Computed values

Calculations on N substituting for O (site 2 of 3) in RbTaP2O8 (C2/m) (1 in 24) with r²SCAN yield a M_tot per cell of 1 Bohr magnetons and a maximum atom-resolved spin moment of 0.550 Bohr magnetons.

With r²SCAN, we obtain for In_Si in SiS2 (silicon disulfide) (P2_1/c) (6.25% In) a M_tot per cell of 0.999 Bohr magnetons and a maximum atom-resolved spin moment of 0.167 Bohr magnetons.

With r2SCAN+rVV10, we obtain for Fe substituting for Al (site 1 of 2) in In4Al2P3As3 (P3m1) (1 in 8) a M_tot per cell of 5 Bohr magnetons and a maximum atom-resolved spin moment of 3.680 Bohr magnetons.

With SCAN+rVV10, we obtain for neutral Vac_F in FeVP2O8F2 (P-1) (28-atom cell) a M_tot per cell of 11 Bohr magnetons and a maximum atom-resolved spin moment of 4.210 Bohr magnetons.